DFT results

* Mg₄CdSe₂Te₃ (space group R3m, rhombohedral): PBEsol electron effective mass m* 0.16 m₀